We ran r2SCAN meta-GGA on SnGe4Si (P1) and found that its N(E) within ~0.4 eV of E_F is 0.033 states/eV per atom. When As_Si (next to 4 Hf, 2 Si and 3 Zr) in orthorhombic HfZrSi₂ (Amm2, #38) (1-in-12 replacement) is calculated with optB88-vdW, the N(E) within ~0.4 eV of E_F is 0.371 states/eV per atom. When monoclinic CoNi₂Si₃ (P2₁/m, #11) is calculated with rSCAN, the N(E) within ~0.4 eV of E_F is 0.245 states/eV per atom. We ran HSE06 hybrid DFT on Ga24Al8AsN27P4 (P3m1) and found that its N(E) within ~0.4 eV of E_F is 0.029 states/eV per atom. When neutral Oᵢ in tetragonal MnPt₄Pd₃ (I4/mmm, #139) (32-atom host supercell) is calculated with vdW-DF-C09, the N(E) within ~0.4 eV of E_F is 1.105 states/eV per atom, the spin polarization near E_F is 15.61 %, the total spin magnetic moment of the cell is 17.35 Bohr magnetons and the largest atomic spin magnetic moment is 3.850 Bohr magnetons. We ran DFT-LDA on tetragonal TaCr₂ (I4₁/amd, #141) and found that its N(E) within ~0.4 eV of E_F is 1.097 states/eV per atom. We ran HSE06 hybrid DFT on tetragonal VNi₂Zn (P4/mmm, #123) and found that its N(E) within ~0.4 eV of E_F is 0.429 states/eV per atom. We ran DFT-LDA on Hg_Ga in tetragonal MnGaGe (P4/nmm, #129) (1-in-8 replacement) and found that its N(E) within ~0.4 eV of E_F is 0.708 states/eV per atom, its spin polarization near E_F is -17.37 %, its total spin magnetic moment of the cell is 17.3 Bohr magnetons and its largest atomic spin magnetic moment is 2.322 Bohr magnetons.